| formula | system | method | remark | C_Q(²H) [MHz] | quadrupolar asymmetry parameter ηQ |
|---|---|---|---|---|---|
| low-density amorphous InGaZnO4 (5.24 g/cm³) | H atom (of a hydroxyl; nearest O at 0.967 and 2.37 Å; its O has Zn at 1.98 Å (which has 4 O), In at 2.15 Å (5 O), In at 2.31 Å (4 O)) at interstitial H (charge -1; as a hydroxyl; nearest metals Zn at 2.5 Å, In at 2.7 Å, In at 2.7 Å, Zn at 3.1 Å and In at 3.3 Å) | HSE06 on r²SCAN geometries | such values missed their lab check, which had only other elements; a learned potential made the glass; it may ionize in a larger cell; metals trap two of the electrons, and in HSE06 such forms are almost never as stable as charge +1; includes a lasting rearrangement of the glass | 0.298 | 0.01 |